Calculated properties

| compound | space group | functional | TC (energy-mapping method) [K] |
|---|---|---|---|
| KCrF6 | R-3 | r2SCAN+U fit to orders, Monte Carlo | 1 |